When TiMoGeC3 [P3m1, trigonal] (+1.6% equibiaxial strain in (0001), other strain components zero) is calculated with PBEsol, the softest optical mode frequency at q = 0 (negative if unstable) is 61.45 cm^-1.